First-principles data

Formula & Symmetry & Method & Result \\
\hline
Ag1 In1 S2 & No. 166 & a calculation of effective masses (r2SCAN on HSE06's structure, without spin-orbit coupling) & hole mass in the lightest direction 0.36 mₑ; hole mass in the heaviest direction 0.66 mₑ; holes' distance to the next band at their edge 2.02 eV; least vertical distance from the electrons' band to the next, near its edge, in r2SCAN 2.98 eV; holes' least distance to the next band, among the states near their edge 0.10 eV \\
In2TeSe & P63mc & a calculation of effective masses (r2SCAN on HSE06's structure, without spin-orbit coupling) & hole mass in the lightest direction 0.20 mₑ; hole mass in the heaviest direction 2.413 mₑ; holes' distance to the next band at their edge 0.37 eV; mean mass of the heavier carrier 0.51 mₑ \\
As1 In1 O4 & No. 82 & a calculation of effective masses (r2SCAN on HSE06's structure, without spin-orbit coupling) & hole mass in the lightest direction 8.40 mₑ; hole mass in the heaviest direction 18.03 mₑ; holes' distance to the next band at their edge 0.26 eV; least vertical distance from the electrons' band to the next, near its edge, in r2SCAN 4.95 eV; holes' least distance to the next band, among the states near their edge 0.00 eV \\
K2AgAuH6 & I4/mmm & a calculation of effective masses (r2SCAN on HSE06's structure, without spin-orbit coupling) & hole mass in the lightest direction 0.28 mₑ; hole mass in the heaviest direction 0.80 mₑ; holes' distance to the next band at their edge 1.98 eV; electrons' least distance to the next band, among the states near their edge 0.99 eV; holes' least distance to the next band, among the states near their edge 1.74 eV; mean mass of the heavier carrier in r2SCAN 0.64 mₑ \\
Au1 O2 Y1 & No. 194 & a calculation of effective masses (r2SCAN on HSE06's structure, without spin-orbit coupling) & hole mass in the lightest direction 0.86 mₑ; hole mass in the heaviest direction 8.65 mₑ; holes' distance to the next band at their edge 0.13 eV; electrons' least distance to the next band, among the states near their edge 0.39 eV; holes' least distance to the next band, among the states near their edge 0.00 eV; distance from the electrons' edge to the other spin's 0.00 eV \\
Ge2 O6 Sn1 & No. 12 & a calculation of effective masses (r2SCAN on HSE06's structure, without spin-orbit coupling) & hole mass in the lightest direction 1.94 mₑ; hole mass in the heaviest direction 5.39 mₑ; holes' distance to the next band at their edge 0.57 eV; least vertical distance from the electrons' band to the next, near its edge, in r2SCAN 2.84 eV; holes' least distance to the next band, among the states near their edge 0.19 eV \\
Rb2NaInO3 & Cmme & a calculation of effective masses (r2SCAN on HSE06's structure, without spin-orbit coupling) & hole mass in the lightest direction 3.38 mₑ; hole mass in the heaviest direction 6.17 mₑ; holes' distance to the next band at their edge 0.12 eV; electrons' least distance to the next band, among the states near their edge 2.62 eV; holes' least distance to the next band, among the states near their edge 0.00 eV \\
As4 Cu1 Ga1 Si2 & No. 82 & a calculation of effective masses (r2SCAN on HSE06's structure, without spin-orbit coupling) & hole mass in the lightest direction 0.27 mₑ; hole mass in the heaviest direction 0.38 mₑ; holes' distance to the next band at their edge 0.11 eV; electrons' least distance to the next band, among the states near their edge 0.82 eV; holes' least distance to the next band, among the states near their edge 0.06 eV; distance from the electrons' edge to the other spin's 0.00 eV \\
Ga3SbSe2Br2 & Imm2 & a calculation of effective masses (r2SCAN on HSE06+D3's structure, without spin-orbit coupling) & hole mass in the lightest direction 0.12 mₑ; holes' distance to the next band at their edge 1.01 eV; electrons' least distance to the next band, among the states near their edge 0.75 eV; holes' least distance to the next band, among the states near their edge 0.66 eV \\
Ac2 Mg1 O4 & No. 139 & a calculation of effective masses (r2SCAN on HSE06's structure, without spin-orbit coupling) & hole mass in the lightest direction 0.64 mₑ; hole mass in the heaviest direction 4.62 mₑ; holes' distance to the next band at their edge 0.56 eV; electrons' least distance to the next band, among the states near their edge 1.84 eV; holes' least distance to the next band, among the states near their edge 0.18 eV \\
K1 Nb1 Se2 & No. 194 & a calculation of effective masses (r2SCAN on HSE06's structure, without spin-orbit coupling) & hole mass in the lightest direction 0.42 mₑ; hole mass in the heaviest direction 0.80 mₑ; holes' distance to the next band at their edge 0.76 eV; electrons' least distance to the next band, among the states near their edge 0.31 eV; holes' least distance to the next band, among the states near their edge 0.51 eV; mean mass of the heavier carrier in r2SCAN 0.85 mₑ \\
NaCl-type CaTe & - & a calculation of effective masses (r2SCAN on HSE06's structure, without spin-orbit coupling) & hole mass in the lightest direction 0.61 mₑ; hole mass in the heaviest direction 0.61 mₑ; density-of-states mass of the holes 1.16 mₑ; holes' distance to the next band at their edge 0.00 eV; holes' least distance to the next band, among the states near their edge 0.00 eV \\
H1 Si2 & No. 166 & a calculation of effective masses (r2SCAN on HSE06+D3's structure, without spin-orbit coupling) & hole mass in the lightest direction 0.42 mₑ; hole mass in the heaviest direction 8.50 mₑ; holes' distance to the next band at their edge 0.00 eV; electrons' least distance to the next band, among the states near their edge 0.60 eV; holes' least distance to the next band, among the states near their edge 0.00 eV \\
Ruddlesden-Popper Ba$_2$PbO$_4$ & - & a calculation of effective masses (r2SCAN on HSE06's structure, without spin-orbit coupling) & hole mass in the lightest direction 1.88 mₑ; hole mass in the heaviest direction 2.15 mₑ; holes' distance to the next band at their edge 0.05 eV; least vertical distance from the electrons' band to the next, near its edge, in r2SCAN 2.74 eV; holes' least distance to the next band, among the states near their edge 0.00 eV \\
GaSbO4 & P2/c & a calculation of effective masses (r2SCAN on HSE06's structure, without spin-orbit coupling) & hole mass in the lightest direction 1.76 mₑ; hole mass in the heaviest direction 12.16 mₑ; holes' distance to the next band at their edge 0.39 eV; electrons' least distance to the next band, among the states near their edge 3.73 eV; holes' least distance to the next band, among the states near their edge 0.10 eV \\
Li2 O4 Zn3 & No. 25 & a calculation of effective masses (r2SCAN on HSE06's structure, without spin-orbit coupling) & hole mass in the lightest direction 1.31 mₑ; hole mass in the heaviest direction 5.70 mₑ; holes' distance to the next band at their edge 0.02 eV; electrons' least distance to the next band, among the states near their edge 3.50 eV; holes' least distance to the next band, among the states near their edge 0.02 eV \\